Computed values

GeSi2 (Imm2) was studied in DFT (PBE), where its computed band gap equals 0.58 eV. Within DFT (PBEsol), w-aluminium nitride (uniaxial strain ε = +1% along [0001]) is found to have an average electron effective mass of 0.30 mₑ. Sc₃YO₆ (R3) (+1.5% isotropic strain within the (11-20) plane) was studied in DFT (PBE), where its ΔE vs. the undeformed cell equals 4.047 meV/atom and its half-trace of the in-plane stress tensor (compression negative) equals 3.590 GPa. Within DFT (LDA), Fe3Ge2 (P-6m2) is found to have a computed band gap of 0.00 eV.